Simulation summary

Crystal; Symmetry; System; Functional; Remark; Result
In7As5Sb2; I-4m2; -; hybrid DFT (HSE06); -; theoretical E_gap (HOMO-LUMO) 0.156 eV
Ca2MgHg3O6; C2/m; -; DFT (r2SCAN); -; K_0 85 GPa
Zr2TiSnTe8; P2/m; sheet, 1 layer; DFT (r2SCAN); doubtful: it includes the strain energy of another functional's geometry; ΔH_f -0.72 eV/atom
MnRhP; Pnma; (010) surface, 5.4 Å film; DFT (PBEsol); -; surface energy per unit area 2.03 J m-2